* the reaction SiH2Cl* → SiHCl* + H* on Si-terminated MnP-type RhSi(011) (axes b < a < c): rev-vdW-DF2 (remark: not checked against measurements) reaction energy (each species adsorbed separately) -0.07 eV
* α-cristobalite SiO2(101) with 4.9 single silanols per nm², N atom (in C8H23HfN4; bonded to 2 C and Hf; one of 2 alike) of the adsorbed product of the step O-Hf(NEtMe)3* + Me2NNH2 → O-Hf(NEtMe)2(NHNMe2)* + HNEtMe (earlier: Hf(NEtMe)4 binds at O-H and loses NEtMe as HNEtMe), coverage 0.61 per nm²: r2SCAN on r2SCAN+rVV10 geometries (remark: the product may have lower forms) Bader charge of N (ground state) -1.29 e, Bader charge of N (with the core hole, counting its charge) -1.20 e, adsorbate's gain of Bader electrons with the core hole (which overstates the charge transfer) 0.11, range of the initial-state N 1s shifts over the like atoms (highest less lowest) 0.06 eV
* NH3* dissociation to NH2* + H* over the hexagonal MoSi2(10-11) surface with Si termination: r2SCAN+rVV10//rev-vdW-DF2 (remark: not checked against measurements) reaction energy (each species adsorbed separately) -0.86 eV
* polar orthorhombic (Pca21) Hf0.5Zr0.5O2 with Al on 3.12% of the cation sites, Ga on 3.12% of the cation sites and compensating vacancies on 1.56% of the O sites, stress-free, one quasi-random Hf15Zr15AlGaO63 cell: LDA (remark: not checked against measurements) mean optical permittivity 5.24
* CH3CHCH adsorbed on N-terminated ε-TaN(10-11): RPBE//rev-vdW-DF2 (remark: the same calculation in rev-vdW-DF2 missed its lab check) formation energy (against CH4(g) and H2(g)) 2.53 eV
* a shorted capacitor of wurtzite AlN (0001) between Ta(110) electrodes, 8 cation planes thick, bcc Ta strained to fit the film, abrupt single-domain model, at the interface that the polarization points away from: r2SCAN+rVV10 (remark: not checked against measurements) areal density of contacts from the film's N to the electrode's Ta 18.0 per nm², shortest length of contacts from the film's N to the electrode's Ta 2.08 Å, mean length of contacts from the film's N to the electrode's Ta 2.35 Å, areal density of contacts from the film's Al to the electrode's Ta 34.5 per nm², shortest length of contacts from the film's Al to the electrode's Ta 2.84 Å, mean length of contacts from the film's Al to the electrode's Ta 3.16 Å
* non-crystalline In–Ga–Zn oxide with [In]:[Ga]:[Zn] = 5:1:3, In atom (bonded to 4 O; to 5 O without the defect; 2.56 Å from the defect) at an O vacancy holding two H (charge 0; as two H on metals; the missing O was bonded to 3 In and 1 Zn; nearest metals In at 1.9 Å, In at 2.5 Å, In at 2.5 Å, Zn at 2.6 Å and In at 3.6 Å): r²SCAN (remark: such values missed their lab check, which had only other elements; a learned potential made the glass) quadrupole coupling C_Q of ¹¹⁵In -295 MHz, field-gradient asymmetry η 0.52
* formation of the [NbOF3(OH)(H2O)]⁻ anion by H⁺ release from aqueous [NbOF3(H2O)2]: ωB97M-V/C-PCM//B3LYP-D4 with no outer waters and a literature proton hydration energy (remark: the same calculation in ωB97M-V/SMD missed its lab check) pKa at 25 °C -2.0
* Cu diffusion along the (10-12)[1-210] symmetric tilt grain boundary in hcp Ru: RPBE (remark: the same calculation in r2SCAN missed its lab check; may depend on the cell's width) migration barrier of the Cu interstitial or interstitialcy (along [10-1-1]) 1.69 eV
* vapor-phase BCl3(NH3) splitting into neutral BCl3 and NH3 fragments: PBE0-D3(BJ)//ωB97X-D3(BJ) (remark: not checked against measurements) bond dissociation energy at 0 K 1.04 eV
* gas-phase dissociative electron attachment e⁻ + Ru(OMe) → Ru⁻ + OCH3: B2GP-PLYP-D3(BJ)//ωB97X-D3(BJ) (remark: not checked against measurements; an atom's spin-orbit lowering may be too small) thermochemical threshold energy at 0 K 1.92 eV
* Gd-doped m-Hf0.5Zr0.5O2 (P21/c), 6.25 cat% Gd, with 1.56% compensating O vacancies, +2% biaxial strain relative to the polar phase's (111) plane, lowest-energy orientation for this phase, one Hf15Zr15Gd2O63 SQS cell: LDA (remark: not checked against measurements) energy relative to the polar Pca21 film 0.7 meV per formula unit
* TiN (100), bare, reaction [C4H7O]* + RuCp2 → C5H5* + [C4H7O]Ru(C5H5)* (RuCp2 = bis(cyclopentadienyl)ruthenium) at a full inhibitor layer of butanal (bound by butanal → C4H7O* + ½ H2; 5.6 per nm²), 1.78 nm² periodic slab, gas held at 10 Pa: transition-state theory on r2SCAN+rVV10 (remark: not checked against measurements; from a constrained structure, not a true saddle; the final products' energy is unknown; with estimated vibrations) log10 of the net rate per site in s⁻¹, ignoring competing reactions (150 °C) -60.9, log10 of the net rate per site in s⁻¹, ignoring competing reactions (250 °C) -49.2, log10 of the net rate per site in s⁻¹, ignoring competing reactions (350 °C) -41.2
* H-passivated Si(001)-(2×1) with +3.0% biaxial in-plane strain, reaction H* + H* → H2(g) (recombinative desorption) with one atom from each of two neighbouring top atoms that aren't dimerised (SiH-H and SiH-H), lateral cell area of 2.51 nm²: RPBE//r2SCAN+rVV10 (remark: not checked against measurements) reaction energy (to the separated products) 0.00 eV, reaction energy (to the adsorbed products, before desorption) -0.01 eV, desorption energy of the gaseous product 0.00 eV
* Cd-doped m-ZrO2 (P21/c), 6.25 cat% Cd, with 3.12% compensating O vacancies, fully relaxed, single Zr30Cd2O62 SQS: r²SCAN (remark: not checked against measurements) shortest edge of the pseudocubic cell 5.173 Å, middle edge of the pseudocubic cell 5.206 Å, longest edge of the pseudocubic cell 5.352 Å
* interstitial Mo in a-SiOₓ with stoichiometry parameter x = 1.5, q = +1 e, Fermi level in mid-gap, arithmetic mean over the global-minimum sites of the cells: r²SCAN (remark: not checked against measurements; the glass is a bond-switching model; the glass settled further in some cells) solution energy (against bulk Mo) 4.12 eV, solution energy (against a free Mo atom) -1.50 eV
* cyclo[C(CH2)CCHCHCH] adsorbed on Sc/Si-terminated ScSi(010) (axes c < a < b): r2SCAN+rVV10//rev-vdW-DF2 (remark: the same calculation in rev-vdW-DF2 missed its lab check) formation energy (against CH4(g) and H2(g)) 6.46 eV
* a free-standing (100) film of 3 cation layers cut from rutile (P42/mnm) TiO2, bare: LDA on r2SCAN+rVV10 geometries (remark: not checked against measurements) surface energy (mean of both faces) 1.2 J/m², magnitude of the difference between its faces' vacuum levels 0.00 eV
* adsorbed CH3NH2 on Al/Ni-terminated NiAl(110): r2SCAN+rVV10//rev-vdW-DF2 (remark: the same calculation in rev-vdW-DF2 missed its lab check on binding energies) harmonic free energy of adsorption at 10 Pa (200 °C) 0.06 eV, harmonic free energy of adsorption at 10 Pa (300 °C) 0.30 eV, harmonic free energy of adsorption at 10 Pa (400 °C) 0.54 eV
* gaseous ZrBr4, name: zirconium tetrabromide: binary-encounter-Bethe (BEB) theory on Hartree-Fock orbitals with an ωB97M-V threshold (remark: not checked against measurements; Hartree-Fock's electronic state may differ from DFT's) peak total electron-impact ionization cross section 18.8 Å², electron energy at the peak of the ionization cross section 64 eV
* HCl on beta-Si3N4 (10-10) having 4.5 NH2/nm² plus 4.5 NH/nm², undissociated, 0.76 molecules/nm²: r2SCAN+rVV10 (remark: not checked against measurements; at best metastable, as a reacted form is lower in r2SCAN+rVV10) adsorption energy (negative if bound) -0.21 eV
* the gas-phase reaction ZrCl(OiPr)3 → ZrCl(OiPr)2 + OiPr: PBE0-D3(BJ) Zr-O distance to the leaving ligand in the reactant 1.907 Å, total Wiberg-Mayer bond order to the leaving ligand 1.02, relaxed force constant of the bond that breaks 388 N/m, Bader charge on the leaving ligand in the reactant -0.62 e, electronic dissociation energy to unrelaxed fragments 512 kJ/mol
* pristine Cu(111), 1-hexyne adsorbed, slab cell with a surface area of 0.88 nm²: r2SCAN+rVV10 molecular adsorption energy (negative if bound) -2.04 eV
* Al3Ti (I4/mmm), interstitial N, D022 structure: PBEsol + defect scattering theory (remark: not checked against measurements) residual resistivity in the dilute limit (averaged over directions) 9.07 μΩ cm per at.%